Task: estimate the HSE06 on r²SCAN geometries result for an O atom (bonded to 2 In and 1 Ga; 2.79 Å from the defect) at interstitial H (charge -1; as H on metal; nearest metals In at 1.7 Å, Ga at 1.9 Å, Ga at 2.9 Å, In at 3.4 Å and In at 3.5 Å) in InGaZnO4 in the amorphous phase (remark: such values missed their lab check; a learned potential made the glass; usually not the lowest form at this charge).
Answer: quadrupole coupling C_Q of ¹⁷O 5.54 MHz

Task: estimate the r²SCAN result for an O atom (bonded to 4 In; 2.21 Å from the defect) at interstitial H (charge -1; as a hydroxyl; nearest metals In at 2.6 Å, In at 2.7 Å, In at 2.7 Å, In at 2.8 Å and In at 2.9 Å) in In2O3 in the amorphous phase (remark: such values missed their lab check; a learned potential made the glass; it may ionize in a larger cell; metals trap two of the electrons, and in HSE06 such forms are almost never as stable as charge +1).
Answer: quadrupole coupling C_Q of ¹⁷O 1.31 MHz and field-gradient asymmetry η 0.77

Task: estimate the HSE06 on r²SCAN geometries result for an O atom (bonded to 2 In and 2 Ga at 1.97 to 2.22 Å) in amorphous In-Ga-Zn oxide (In:Ga:Zn = 2:3:1) (defect-free, quenched sample 2) (remark: such values missed their lab check; a learned potential made the glass; the sign means little, as η is near 1).
Answer: quadrupole coupling C_Q of ¹⁷O -2.36 MHz

Task: estimate the LAK on r²SCAN geometries result for an O atom (bonded to 1 Ga and 3 Zn; 3.59 Å from the defect) at an O vacancy (charge 0; the missing O was bonded to 1 In, 1 Ga and 2 Zn; nearest metals Ga at 1.7 Å, Zn at 1.7 Å, Zn at 1.9 Å, In at 2.8 Å and Ga at 3.5 Å) in amorphous multicomponent oxide with In, Ga and Zn cations in a mole ratio of 1:3:6 (remark: such values missed their lab check; a learned potential made the glass).
Answer: quadrupole coupling C_Q of ¹⁷O 3.89 MHz

Task: estimate the LAK on r²SCAN geometries result for an O atom (bonded to 3 In and 1 Zn; 3.13 Å from the defect) at interstitial H (charge -1; as a hydroxyl; nearest metals Ga at 2.4 Å, Zn at 2.5 Å, In at 2.6 Å, Zn at 2.7 Å and Ga at 3.1 Å) in amorphous multicomponent oxide with In, Ga and Zn cations in a mole ratio of 2:1:1 (remark: such values missed their lab check; a learned potential made the glass; metals trap two of the electrons, and in HSE06 such forms are almost never as stable as charge +1; includes a lasting rearrangement of the glass).
Answer: quadrupole coupling C_Q of ¹⁷O -1.77 MHz

Q: What does r²SCAN with semicore states give for an O atom (bonded to 1 In, 2 Ga and 1 Zn at 1.95 to 2.31 Å) in amorphous multicomponent oxide with In, Ga and Zn cations in a mole ratio of 3:2:1 (defect-free, quenched sample 2) (remark: such values missed their lab check; a learned potential made the glass)?
A: The quadrupole coupling C_Q of ¹⁷O is 3.15 MHz.

Q: What does LAK on r²SCAN geometries give for an O atom (bonded to 2 In and 1 Ga; 3.39 Å from the defect) at an O vacancy holding one H (charge -1; as H on metal; the missing O was bonded to 3 In and 1 Ga; nearest metals In at 2.1 Å, Ga at 2.2 Å, In at 2.5 Å, In at 2.7 Å and In at 3.7 Å) in amorphous In-Ga oxide (In:Ga = 3:1) (remark: such values missed their lab check; a learned potential made the glass; it may ionize in a larger cell; metals trap two of the electrons, and in HSE06 such forms are almost never as stable as charge +1)?
A: The quadrupole coupling C_Q of ¹⁷O is 5.45 MHz.

Q: What does r²SCAN give for an O atom (bonded to 2 In and 1 Zn; 3.26 Å from the defect) at interstitial H (charge -1; as a hydroxyl; nearest metals In at 2.5 Å, In at 2.6 Å, Zn at 2.6 Å, Zn at 2.8 Å and In at 2.9 Å) in amorphous multicomponent oxide with In, Ga and Zn cations in a mole ratio of 1:1:2 (remark: such values missed their lab check; a learned potential made the glass; metals trap two of the electrons, and in HSE06 such forms are almost never as stable as charge +1)?
A: The quadrupole coupling C_Q of ¹⁷O is 6.49 MHz and the field-gradient asymmetry η is 0.11.